DFT results

Q: What does DFT-PBEsol give for Cd substituting for Ga (Cd_Ga) in GaAl2B2N5 (space group R3m) (1/4 substitution)?
A: The cell length a is 2.920 angstrom, the cell length c is 36.39 angstrom, the avg. dopant–NN distance (4 neighbors) is 2.066 angstrom and the per-atom volume change ΔV/V0 is 1.677 %.

Q: What does PET-OMat-S (machine-learned potential) give for the (001) surface of CoNiSi4 (space group C2/m) (12.9 Å film)?
A: The γ_surf is 1.59 J/m².

Q: What does PBE0@PBE give for the (110) surface of antifluorite Rb2Se (space group Fm-3m) (11.5 Å film)?
A: The theoretical energy band gap is 3.09 eV.

Task: estimate the DFT (LDA) result for the (110) surface of cubic BAs (space group F-43m) (15.2 Å film) (remark: doubtful: it includes the strain energy of another functional's geometry).
Answer: γ_surf 1.82 J/m²

Q: What does PET-OMat-S (machine-learned potential) give for Mg2Sc2InGaC4 (space group I-42m)?
A: The ω_max(Γ) of the simulation cell is 556.5 cm-1.

Task: estimate the DFT-PBEsol result for CsCl-type MgAg (110) (film thickness 13.9 Å).
Answer: γ_surf 1.01 J/m²

Task: estimate the SevenNet-0 (machine-learned potential) result for Sc2In2Al3GaO12 (space group R3).
Answer: cell volume per atom 10.6 Å^3/atom

Q: What does DFT-r2SCAN give for the neutral Ga vacancy (V_Ga) (4-fold site) in inverse spinel MgGa2O4 (space group Imma) (supercell size: 28 atoms)?
A: The average outward relaxation of the first-neighbor shell around the defect is 0.205 angstrom and the maximum change in position of a host atom is 0.214 angstrom.

Q: What does DFT-PBEsol give for a neutral Si interstitial (Si_i) in HfPdSi (space group Pnma) (24-atom supercell, elemental reference states) (remark: doubtful: it includes the strain energy of another functional's geometry)?
A: The formation enthalpy is 3.57 eV.

Q: What does PBE+D3(BJ) give for neutral interstitial H (H_i) in NbWS3Se (space group P3m1) (24-atom supercell, elemental reference states)?
A: The formation enthalpy is -0.47 eV.

Q: What does DFT-PBE give for In2GaAlO6 (space group R3)?
A: The ΔHf is -1.94 eV/atom.

Task: estimate the DFT-r2SCAN result for HfTiGa2As2 (100) (space group C2) (film thickness 8.9 Å).
Answer: average DOS within approximately ±0.2 eV of the Fermi level 0.555 states/eV per atom

Task: estimate the rev-vdW-DF2 result for the neutral Hf vacancy (V_Hf) in HfSSe (space group P3m1) (biaxially strained by +1.5% in the (0001) plane, supercell of 27 atoms, pure-element chemical potentials) (remark: doubtful: it includes the strain energy of another functional's geometry).
Answer: formation enthalpy 7.10 eV

Task: estimate the HSE06@PBE result for InGa3S4 (space group P3m1).
Answer: theoretical widest band gap in the vicinity of the Fermi level 2.049 eV and theoretical E_gap (HOMO-LUMO) 2.049 eV

Task: estimate the DFT-r2SCAN result for In4P2NSb (space group Pmm2).
Answer: average DOS within approximately ±0.4 eV of the Fermi level 0.118 states/eV per atom

Task: estimate the PBEsol+D3(BJ) result for HgMgZnSe3 (space group P1) (remark: doubtful: it includes the strain energy of another functional's geometry).
Answer: formation energy referenced to the Imm2 phases of HgZn2Se3 and HgMg2Se3 6.147 meV per atom

Task: estimate the DFT-HSE06 result for Ge substituting for P (site 5 of 5) in Ga6P5As (space group P3m1) (5% Ge).
Answer: theoretical widest band gap in the vicinity of the Fermi level 1.552 eV and theoretical E_gap (HOMO-LUMO) 0.000 eV

Q: What does DFT-PBEsol give for Si substituting for Al (Si_Al) (4-fold site) in Al2NP (space group R3m) (1/26 substitution)?
A: The theoretical widest band gap in the vicinity of the Fermi level is 0.481 eV and the theoretical E_gap (HOMO-LUMO) is 0.000 eV.

Task: estimate the DFT-PBEsol result for a neutral S-on-Se antisite (S_Se) in a sheet of Ge2SSe (supercell size: 36 atoms).
Answer: ionization energy 4.43 eV

Task: estimate the TPSS result for Si5C4Sn (space group P1).
Answer: theoretical energy band gap 0.00 eV

Task: estimate the DFT-r2SCAN result for ZnAl2S4 (space group Fd-3m).
Answer: cell length a 10.01 angstrom
Experimentally, it has a = 9.988 Å (spinel, low-temperature form).

Q: What does PET-OMat-S (machine-learned potential) give for Fe4Sb3AsS4 (space group P1)?
A: The ΔHf is -0.37 eV/atom.

Task: estimate the DFT-r2SCAN result for Ni2AuAg (space group C2/m).
Answer: average DOS within approximately ±0.2 eV of the Fermi level 0.939 states/eV per atom, mean Fermi speed 3.607 10⁵ m/s, spin polarisation near the Fermi level -65.59 % and maximum local spin moment 0.704 Bohr magnetons

Task: estimate the DFT-PBEsol result for Cd2ZnSTe2 (space group P3m1).
Answer: cell length a 4.322 angstrom and cell length c 10.61 angstrom